With r2SCAN+rVV10, we obtain for C24H22CuN4O10S2 [P-1] a copper electric field gradient (V_zz) of -15.0 ×10²¹ V/m², an asymmetry parameter of the electric field gradient at Cu of 0.29, an absolute value of the nuclear quadrupole coupling constant of copper of 80.0 MHz, a highest pure quadrupole resonance frequency of copper of 40.6 MHz, a sulfur electric field gradient (V_zz) of 0.35 ×10²¹ V/m² and an asymmetry parameter of the electric field gradient at S of 0.21.
Calculations on the 121Sb Mössbauer spectrum of LiCa3Sb2H [Pnma] with DFT-r2SCAN yield a site-averaged isomer shift δ_IS (rel. to InSb) of 1.78 mm/s.
Calculations on La2Bi4O9 [C2] with DFT-r2SCAN yield an electron effective mass for density of states calculations of 2.8 m_0, an effective conduction band density of states (300 K) of 1.2e+20 cm^-3, an energy separation to the next conduction band of 0.75 eV, a hole effective mass m_p* of 2.3 m_0, a density of states effective mass of holes of 4.7 m_0 and a valence-band effective DOS at 300 K of 2.5e+20 cm^-3.
With DFT-r2SCAN, we obtain for Sr2Pd3Si5 [Ibam] a hyperbolic spectral bandwidth Δ(ħω) of 0.00 eV and an average imaginary part of the interband relative permittivity (800–2500 nm) of 38.
Calculations on NdTl3 [Pm-3m] with DFT-r2SCAN (remark: metallic, and in good metals electrons carry most of the heat) yield an electronic part of the thermal conductivity at 300 K derived from the electrical resistivity via the W–F law of 39 W m⁻¹ K⁻¹, a B/G of 2.59, a compressional wave velocity of 2.66 km/s, a transverse elastic wave velocity v_t of 1.34 km/s, a mean sound speed of 1.51 km/s, a θ_Debye of 148 K and a lower limit of lattice thermal conductivity of 0.33 W m⁻¹ K⁻¹.
Calculations on Hf6BBi2 [P-62m] with DFT-r2SCAN yield an imaginary part of the interband dielectric function at 0.5 eV of 30, an imaginary part of the interband dielectric function at 0.75 eV of 34, an imaginary part of the interband dielectric function at 1 eV of 34, an imaginary part of the interband dielectric function at 1.25 eV of 29, an imaginary part of the interband dielectric function at 1.5 eV of 25 and an imaginary part of the interband dielectric function at 2 eV of 22.
Calculations on Ca2MgZn3Ga4 [P-4m2] with DFT-r2SCAN yield an absolute value of the nuclear quadrupole coupling constant of magnesium of 3.10 MHz and a highest pure quadrupole resonance frequency of magnesium of 0.930 MHz.
With DFT-r2SCAN, we obtain for Sc3Mg [P63/mmc] a DOS at the Fermi level of 1.21 per eV per atom.